Calculated properties

Compound & Space group & Method & Result \\
\hline
Rb3Cu2F6 & I4/mmm & r²SCAN+U & shortest Cu–F bond length 2.04 Å; shortest Rb–F bond length 2.81 Å \\
YMgNi2Ge2 & P-3m1 & r2SCAN meta-GGA & shortest Ni–Ge bond length 2.39 Å; shortest Mg–Ni bond length 2.65 Å; shortest Y–Ge bond length 3.03 Å \\